LDA run on Ba2AlGa3Se8 (space group Pm) (remark: doubtful: it includes the strain energy of another functional's geometry) finished: mixing enthalpy with respect to Cccm BaGa2Se4 and Cccm BaAl2Se4 = 0.528 meV atom⁻¹